Computed values

Compound & Symmetry & Case & Theory & Remark & Highest Γ-point phonon frequency [cm⁻¹] \\
\hline
Ni$_2$PdIn & P4/mmm & cell parameters taken from Ni$_2$AuIn & r2SCAN meta-GGA & without LO-TO splitting & 224 \\